Computed values

When AlC₂Cr₄Ga (P6̄m2) (-1% equibiaxial strain in (0001)) is calculated with rSCAN, the DOS within ~0.2 eV of E_F is 0.741 states/eV per atom.

When NbW₅ (Cmmm) (at 12 gigapascals) is calculated with rVV10, the DOS within ~0.2 eV of E_F is 0.399 states/eV per atom.